## a-SiO₂ on a-InGaZnO₄ (model 2), Zn atom (bonded to 5 O at 1.96 to 2.21 Å; 5.1 Å into the amorphous InGaZnO4 from the interface) in a stack
PBEsol ΔSCF on HSE06 geometries results
remark: atoms' shifts narrowly missed their lab check; one small model of the interface
Zn 2p chemical shift from the average binding energy in the bulk-like region of the amorphous InGaZnO₄: -0.19 eV
Zn 2p BE shift due to initial-state effects, relative to the average BE inside the a-InGaZnO₄ layer: -0.23 eV
screening contribution to the Zn 2p binding energy shift relative to the average in the amorphous InGaZnO₄ interior: 0.04 eV